Calculated properties

Calculations on monoclinic Ni3Sn2BiSb (space group Cm, no. 8) (1/1 superlattice) with DFT (PBE) yield a DOS near EF (about ±0.4 eV) of 0.465 states/eV per atom.
Calculations on monoclinic ordered Ta0.5Nb0.5WGeSi3 (space group Pc, no. 7) (2/2 superlattice) with r2SCAN meta-GGA yield a DOS near EF (about ±0.4 eV) of 0.238 states/eV per atom.
With r2SCAN meta-GGA, we obtain for tetragonal NbCr2RuN2 (space group P4mm, no. 99) (remark: doubtful) a DOS near EF (about ±0.4 eV) of 0.563 states/eV per atom, a near-EF spin polarization of 50.11 % and a largest local spin magnetic moment μ_spin of 1.449 μ_B.
Calculations on trigonal ordered LuAuSn0.5Ge0.5 (space group P3m1, no. 156) (1/1 superlattice) with DFT (PBEsol) yield a DOS near EF (about ±0.4 eV) of 0.172 states/eV per atom.
Calculations on rock salt titanium nitride (space group Fm-3m, no. 225) with vdW-DF-cx yield a DOS near EF (about ±0.4 eV) of 0.415 states/eV per atom.
Calculations on AlB2-type titanium diboride with DFT (PBEsol) yield a DOS near EF (about ±0.4 eV) of 0.131 states/eV per atom.
Calculations on Al2Ga2N2PAs (space group Pm) (1 + 1 superlattice) with r2SCAN meta-GGA yield a DOS near EF (about ±0.4 eV) of 0.083 states/eV per atom.
Calculations on tetragonal AgPt (space group P4/mmm, no. 123) (1/1 superlattice) with DFT (PBE) (remark: doubtful) yield a DOS near EF (about ±0.4 eV) of 0.703 states/eV per atom.
Calculations on trigonal ordered Hf0.5Ti0.5SeTe (space group P3m1, no. 156) with DFT-LDA (remark: doubtful) yield a DOS near EF (about ±0.4 eV) of 0.336 states/eV per atom.
With DFT (PBE), we obtain for SnGePAs (space group Cm) a DOS near EF (about ±0.4 eV) of 0.267 states/eV per atom.
With DFT (PBE), we obtain for monoclinic ScVAlAs (space group Pm, no. 6) a DOS near EF (about ±0.4 eV) of 0.604 states/eV per atom.
Calculations on tetragonal FeCo2Ni (space group P4/mmm, no. 123) with DFT (PBEsol) yield a DOS near EF (about ±0.4 eV) of 0.982 states/eV per atom and a largest local spin magnetic moment μ_spin of 2.585 μ_B.
With DFT-LDA, we obtain for tetragonal ordered Zr0.5Ti0.5CrN2 (space group P4/mmm, no. 123) (1/1 superlattice) a DOS near EF (about ±0.4 eV) of 0.427 states/eV per atom, a near-EF spin polarization of 21.00 % and a largest local spin magnetic moment μ_spin of 2.756 μ_B.
With DFT-LDA, we obtain for trigonal LiMg (space group P-3m1, no. 164) (2/2 superlattice) a DOS near EF (about ±0.4 eV) of 0.466 states/eV per atom.
Calculations on tetragonal Co2NiPtCu4 (space group P4mm, no. 99) (1/1 superlattice) with RPBE yield a DOS near EF (about ±0.4 eV) of 0.822 states/eV per atom, a near-EF spin polarization of -55.46 % and a largest local spin magnetic moment μ_spin of 1.822 μ_B.
With DFT (PBE), we obtain for orthorhombic TaNbCN (space group Pmm2, no. 25) (4/4 superlattice) a DOS near EF (about ±0.4 eV) of 0.528 states/eV per atom.